Calculated properties

MgCu₂GeTe₄ (I-42m, No. 121)
functional: optPBE-vdW
lowest q = 0 optical phonon frequency ν_opt (minus sign if imaginary): 44.71 cm-1

Li₂Ge₄Sb₅As (Cm, No. 8)
functional: r2SCAN
crystallographic density D_x: 4.848 g/cm³
mean nearest-neighbor separation: 2.549 Å
unit-cell parameter a: 7.554 Å
lattice parameter b: 12.73 Å
unit cell dimension c: 7.559 Å
β angle of the conventional unit cell: 111.4 deg

MoSnS₄ (molybdenum tin sulfide) (I-4, No. 82)
functional: PBEsol
lowest q = 0 optical phonon frequency ν_opt (minus sign if imaginary): 18.17 cm-1

SiGeO4 (P1), at 2 GPa
functional: MACE-MPA-0 (machine-learned potential)
cell volume per atom: 13.2 Å3/atom

La3ZnIn2 (P4/mmm)
functional: LDA
ΔH_f: -0.45 eV/atom

Rb₃AuBr₂ (rubidium gold bromide) (Immm, No. 71), constrained to the Rb₃AuI₂ lattice
functional: HSE06
calculated lowest direct bandgap: 3.878 eV

CaScCu₂Si₂ (calcium scandium copper silicide) (P-3m1, No. 164)
functional: HSE06
calculated band gap E_g: 0.00 eV

Tl₃TaTe₄ (thallium tantalum telluride) (I-43m, No. 217)
functional: LDA
remark: doubtful
orientationally averaged effective hole mass (harmonic average): 0.473 m0